Calculated properties

Crystal; Symmetry; Case; experimental value; Method; Remark; Result
trigonal CdPtF6; P-31c, no. 163; -; -; r2SCAN meta-GGA; doubtful; hole mass (harmonic mean over directions) 6.179 m_e
tetragonal AgInSe2; -; uniaxial strain ε = +0.8% along [001]; unstrained AgInSe2 (I-42d): band gap = 1.18 eV; GW (G₀W₀@HSE06); -; calculated band gap 0.99 eV
Cd5ZnSSe5; P3m1; -; -; LDA+U; -; mean electron mass 0.05 electron masses
FeRu4In5; P4/mmm; at 2.5 GPa; -; AM05; -; net moment 0.22 μB per atom